Computed values

Within scalar-relativistic r2SCAN, the isolated neutral Mo–Pd diatomic system (lowest electronic state found, relative to the separate atoms) (remark: not checked against measurements) is found to have an interaction energy at a separation of 0.7 Å of 938.0 eV, an interaction energy at a separation of 0.8 Å of 546.6 eV, an interaction energy at a separation of 0.9 Å of 321.4 eV, an interaction energy at a separation of 1 Å of 193.5 eV, an interaction energy at a separation of 1.1 Å of 118.9 eV and an interaction energy at a separation of 1.2 Å of 73.52 eV.

the isolated neutral Ne–Ga diatomic system (lowest electronic state found, relative to the separate atoms) was studied in scalar-relativistic r2SCAN (remark: not checked against measurements), where its interaction energy at a separation of 1 Å equals 48.61 eV, its interaction energy at a separation of 1.1 Å equals 29.53 eV, its interaction energy at a separation of 1.2 Å equals 18.25 eV, its interaction energy at a separation of 1.3 Å equals 11.53 eV, its interaction energy at a separation of 1.4 Å equals 7.454 eV and its interaction energy at a separation of 1.5 Å equals 4.929 eV.

Within scalar-relativistic ωB97M-V, the isolated neutral Ne–Lu diatomic system (lowest electronic state found, relative to the separate atoms) (remark: not checked against measurements) is found to have an interaction energy at a separation of 3.25 Å of 0.037 eV.

an isolated pair of neutral P atoms (lowest electronic state found, relative to the separate atoms) was studied in scalar-relativistic PBE0 (remark: not checked against measurements), where its interaction energy at a separation of 0.4 Å equals 1107.5 eV, its interaction energy at a separation of 0.45 Å equals 811.4 eV, its interaction energy at a separation of 0.5 Å equals 598.0 eV, its interaction energy at a separation of 0.6 Å equals 343.0 eV, its interaction energy at a separation of 0.7 Å equals 210.9 eV and its interaction energy at a separation of 0.8 Å equals 136.8 eV.

the isolated neutral Sc–Ti diatomic system (lowest electronic state found, relative to the separate atoms) was studied in scalar-relativistic PBE0 (remark: not checked against measurements), where its interaction energy at a separation of 1.8 Å equals 0.154 eV and its interaction energy at a separation of 2 Å equals -0.466 eV.

the isolated neutral In–Re diatomic system (lowest electronic state found, relative to the separate atoms) was studied in scalar-relativistic PBE0 (remark: not checked against measurements; lacks spin-orbit coupling, which matters here), where its interaction energy at a separation of 1.1 Å equals 179.4 eV, its interaction energy at a separation of 1.2 Å equals 117.7 eV, its interaction energy at a separation of 1.3 Å equals 78.00 eV, its interaction energy at a separation of 1.4 Å equals 51.91 eV, its interaction energy at a separation of 1.5 Å equals 34.54 eV and its interaction energy at a separation of 1.6 Å equals 22.92 eV.

Within scalar-relativistic Hartree-Fock, the isolated neutral V–Pd diatomic system (lowest electronic state found, relative to the separate atoms) (remark: not checked against measurements) is found to have an interaction energy at a separation of 0.6 Å of 992.9 eV, an interaction energy at a separation of 0.7 Å of 548.8 eV, an interaction energy at a separation of 0.8 Å of 314.9 eV, an interaction energy at a separation of 0.9 Å of 188.7 eV, an interaction energy at a separation of 1 Å of 116.9 eV and an interaction energy at a separation of 1.1 Å of 73.35 eV.

an isolated pair of neutral Pd and Xe atoms (lowest electronic state found, relative to the separate atoms) was studied in scalar-relativistic r2SCAN (remark: not checked against measurements), where its interaction energy at a separation of 2.4 Å equals -0.532 eV.

an isolated pair of neutral Li atoms (lowest electronic state found, relative to the separate atoms) was studied in scalar-relativistic PBE0 (remark: not checked against measurements), where its interaction energy at a separation of 2 Å equals -0.163 eV and its interaction energy at a separation of 2.2 Å equals -0.529 eV.

Within scalar-relativistic LDA, an isolated pair of neutral Al and Cl atoms (lowest electronic state found, relative to the separate atoms) (remark: not checked against measurements) is found to have an interaction energy at a separation of 0.125 Å of 11121.8 eV, an interaction energy at a separation of 0.15 Å of 8143.1 eV, an interaction energy at a separation of 0.2 Å of 4725.0 eV, an interaction energy at a separation of 0.25 Å of 2966.8 eV, an interaction energy at a separation of 0.3 Å of 1996.7 eV and an interaction energy at a separation of 0.35 Å of 1428.8 eV.

the isolated neutral Rb–In diatomic system (lowest electronic state found, relative to the separate atoms) was studied in scalar-relativistic CCSD(T) (remark: not checked against measurements), where its interaction energy at a separation of 2.6 Å equals 0.772 eV, its interaction energy at a separation of 2.8 Å equals 0.289 eV and its interaction energy at a separation of 3 Å equals -0.073 eV.

Within scalar-relativistic CCSD(T), an isolated pair of neutral Si and Rb atoms (lowest electronic state found, relative to the separate atoms) (remark: not checked against measurements) is found to have an interaction energy at a separation of 0.3 Å of 3931.3 eV, an interaction energy at a separation of 0.35 Å of 2690.7 eV, an interaction energy at a separation of 0.4 Å of 1929.1 eV, an interaction energy at a separation of 0.45 Å of 1432.5 eV, an interaction energy at a separation of 0.5 Å of 1074.5 eV and an interaction energy at a separation of 0.6 Å of 605.9 eV.

Within scalar-relativistic ωB97M-V, the isolated neutral He–Pb diatomic system (lowest electronic state found, relative to the separate atoms) (remark: not checked against measurements; lacks spin-orbit coupling, which matters here) is found to have an interaction energy at a separation of 1.2 Å of 12.20 eV, an interaction energy at a separation of 1.3 Å of 8.135 eV, an interaction energy at a separation of 1.4 Å of 5.457 eV, an interaction energy at a separation of 1.5 Å of 3.676 eV, an interaction energy at a separation of 1.6 Å of 2.480 eV and an interaction energy at a separation of 1.8 Å of 1.120 eV.

Within scalar-relativistic Hartree-Fock, the isolated neutral Fe–Ru diatomic system (lowest electronic state found, relative to the separate atoms) (remark: not checked against measurements) is found to have an interaction energy at a separation of 1.2 Å of 43.01 eV, an interaction energy at a separation of 1.3 Å of 28.49 eV, an interaction energy at a separation of 1.4 Å of 20.17 eV, an interaction energy at a separation of 1.5 Å of 14.60 eV, an interaction energy at a separation of 1.6 Å of 10.28 eV and an interaction energy at a separation of 1.8 Å of 5.225 eV.

an isolated pair of neutral Mn and La atoms (lowest electronic state found, relative to the separate atoms) was studied in scalar-relativistic MP2 (remark: not checked against measurements; less sure, as one determinant describes the pair poorly; far from CCSD(T), as second order isn't enough), where its interaction energy at a separation of 1.8 Å equals -3.580 eV and its interaction energy at a separation of 2 Å equals -2.046 eV.

the isolated neutral Ga–Xe diatomic system (lowest electronic state found, relative to the separate atoms) was studied in scalar-relativistic Hartree-Fock (remark: not checked against measurements), where its interaction energy at a separation of 2.2 Å equals 3.560 eV, its interaction energy at a separation of 2.4 Å equals 2.065 eV, its interaction energy at a separation of 2.6 Å equals 1.219 eV, its interaction energy at a separation of 2.8 Å equals 0.725 eV, its interaction energy at a separation of 3 Å equals 0.431 eV and its interaction energy at a separation of 3.25 Å equals 0.223 eV.

Within scalar-relativistic ωB97M-V, the isolated neutral Tc–Ba diatomic system (lowest electronic state found, relative to the separate atoms) (remark: not checked against measurements) is found to have an interaction energy at a separation of 1.4 Å of 44.12 eV, an interaction energy at a separation of 1.5 Å of 27.13 eV, an interaction energy at a separation of 1.6 Å of 16.16 eV, an interaction energy at a separation of 1.8 Å of 4.709 eV, an interaction energy at a separation of 2 Å of 0.586 eV and an interaction energy at a separation of 2.2 Å of -0.766 eV.

an isolated pair of neutral Cl and Y atoms (lowest electronic state found, relative to the separate atoms) was studied in scalar-relativistic ωB97M-V (remark: not checked against measurements), where its interaction energy at a separation of 1.1 Å equals 83.69 eV, its interaction energy at a separation of 1.2 Å equals 56.50 eV, its interaction energy at a separation of 1.3 Å equals 37.55 eV, its interaction energy at a separation of 1.4 Å equals 23.90 eV, its interaction energy at a separation of 1.5 Å equals 14.50 eV and its interaction energy at a separation of 1.6 Å equals 7.912 eV.

Within scalar-relativistic Hartree-Fock, the isolated neutral S–Lu diatomic system (lowest electronic state found, relative to the separate atoms) (remark: not checked against measurements) is found to have an interaction energy at a separation of 1.2 Å of 53.93 eV, an interaction energy at a separation of 1.3 Å of 35.86 eV, an interaction energy at a separation of 1.4 Å of 23.73 eV, an interaction energy at a separation of 1.5 Å of 15.31 eV, an interaction energy at a separation of 1.6 Å of 8.949 eV and an interaction energy at a separation of 1.8 Å of 1.214 eV.

the isolated neutral Sr–Ta diatomic system (lowest electronic state found, relative to the separate atoms) was studied in scalar-relativistic Hartree-Fock (remark: not checked against measurements), where its interaction energy at a separation of 0.8 Å equals 581.3 eV, its interaction energy at a separation of 0.9 Å equals 363.5 eV and its interaction energy at a separation of 1 Å equals 232.4 eV.

the isolated neutral Sc–Cs diatomic system (lowest electronic state found, relative to the separate atoms) was studied in scalar-relativistic LDA (remark: not checked against measurements), where its interaction energy at a separation of 1.2 Å equals 85.26 eV, its interaction energy at a separation of 1.3 Å equals 59.83 eV, its interaction energy at a separation of 1.4 Å equals 42.15 eV, its interaction energy at a separation of 1.5 Å equals 29.31 eV, its interaction energy at a separation of 1.6 Å equals 20.34 eV and its interaction energy at a separation of 1.8 Å equals 9.496 eV.

Within scalar-relativistic Hartree-Fock, the isolated neutral Si–Cs diatomic system (lowest electronic state found, relative to the separate atoms) (remark: not checked against measurements) is found to have an interaction energy at a separation of 0.6 Å of 854.5 eV, an interaction energy at a separation of 0.7 Å of 523.1 eV, an interaction energy at a separation of 0.8 Å of 331.1 eV, an interaction energy at a separation of 0.9 Å of 221.1 eV, an interaction energy at a separation of 1 Å of 154.4 eV and an interaction energy at a separation of 1.1 Å of 110.6 eV.

an isolated pair of neutral W and Ir atoms (lowest electronic state found, relative to the separate atoms) was studied in scalar-relativistic PBE0 (remark: not checked against measurements; lacks spin-orbit coupling, which matters here), where its interaction energy at a separation of 1.8 Å equals -1.195 eV and its interaction energy at a separation of 2 Å equals -3.882 eV.

an isolated pair of neutral Ne and K atoms (lowest electronic state found, relative to the separate atoms) was studied in scalar-relativistic MP2 (remark: not checked against measurements), where its interaction energy at a separation of 0.9 Å equals 70.41 eV, its interaction energy at a separation of 1 Å equals 49.49 eV, its interaction energy at a separation of 1.1 Å equals 35.75 eV, its interaction energy at a separation of 1.2 Å equals 25.69 eV, its interaction energy at a separation of 1.3 Å equals 18.07 eV and its interaction energy at a separation of 1.4 Å equals 12.46 eV.

an isolated pair of neutral Co and Te atoms (lowest electronic state found, relative to the separate atoms) was studied in scalar-relativistic MP2 (remark: not checked against measurements), where its interaction energy at a separation of 1.4 Å equals 23.42 eV, its interaction energy at a separation of 1.5 Å equals 13.94 eV, its interaction energy at a separation of 1.6 Å equals 8.040 eV and its interaction energy at a separation of 1.8 Å equals 1.991 eV.

the isolated neutral Nb–Pd diatomic system (lowest electronic state found, relative to the separate atoms) was studied in scalar-relativistic Hartree-Fock (remark: not checked against measurements), where its interaction energy at a separation of 1.3 Å equals 46.71 eV, its interaction energy at a separation of 1.4 Å equals 29.27 eV, its interaction energy at a separation of 1.5 Å equals 18.42 eV, its interaction energy at a separation of 1.6 Å equals 11.71 eV, its interaction energy at a separation of 1.8 Å equals 4.938 eV and its interaction energy at a separation of 2 Å equals 1.877 eV.

the isolated neutral F–Se diatomic system (lowest electronic state found, relative to the separate atoms) was studied in scalar-relativistic LDA (remark: not checked against measurements), where its interaction energy at a separation of 0.15 Å equals 10184.9 eV, its interaction energy at a separation of 0.2 Å equals 5867.4 eV, its interaction energy at a separation of 0.25 Å equals 3765.0 eV, its interaction energy at a separation of 0.3 Å equals 2481.4 eV, its interaction energy at a separation of 0.35 Å equals 1681.4 eV and its interaction energy at a separation of 0.4 Å equals 1173.8 eV.

Within scalar-relativistic LDA, the isolated neutral Mg–Sr diatomic system (lowest electronic state found, relative to the separate atoms) (remark: not checked against measurements) is found to have an interaction energy at a separation of 0.5 Å of 951.0 eV, an interaction energy at a separation of 0.6 Å of 544.9 eV, an interaction energy at a separation of 0.7 Å of 322.3 eV, an interaction energy at a separation of 0.8 Å of 203.6 eV, an interaction energy at a separation of 0.9 Å of 136.9 eV and an interaction energy at a separation of 1 Å of 95.96 eV.

Within scalar-relativistic Hartree-Fock, an isolated pair of neutral Ni and Bi atoms (lowest electronic state found, relative to the separate atoms) (remark: not checked against measurements; lacks spin-orbit coupling, which matters here) is found to have an interaction energy at a separation of 1 Å of 203.7 eV, an interaction energy at a separation of 1.1 Å of 130.4 eV, an interaction energy at a separation of 1.2 Å of 84.25 eV, an interaction energy at a separation of 1.3 Å of 55.46 eV, an interaction energy at a separation of 1.4 Å of 37.24 eV and an interaction energy at a separation of 1.5 Å of 25.09 eV.

an isolated pair of neutral Ge and Xe atoms (lowest electronic state found, relative to the separate atoms) was studied in scalar-relativistic LDA (remark: not checked against measurements), where its interaction energy at a separation of 1.3 Å equals 60.54 eV, its interaction energy at a separation of 1.4 Å equals 41.71 eV, its interaction energy at a separation of 1.5 Å equals 28.70 eV, its interaction energy at a separation of 1.6 Å equals 19.65 eV, its interaction energy at a separation of 1.8 Å equals 8.976 eV and its interaction energy at a separation of 2 Å equals 3.824 eV.

Within scalar-relativistic ωB97M-V, the isolated neutral Br–Ru diatomic system (lowest electronic state found, relative to the separate atoms) (remark: not checked against measurements) is found to have an interaction energy at a separation of 0.3 Å of 9521.4 eV, an interaction energy at a separation of 0.35 Å of 6361.4 eV, an interaction energy at a separation of 0.4 Å of 4469.7 eV, an interaction energy at a separation of 0.45 Å of 3224.0 eV, an interaction energy at a separation of 0.5 Å of 2294.8 eV and an interaction energy at a separation of 0.6 Å of 1240.3 eV.

the isolated neutral Sn–Tl diatomic system (lowest electronic state found, relative to the separate atoms) was studied in scalar-relativistic LDA (remark: not checked against measurements), where its interaction energy at a separation of 0.9 Å equals 537.4 eV, its interaction energy at a separation of 1 Å equals 342.0 eV and its interaction energy at a separation of 1.1 Å equals 219.7 eV.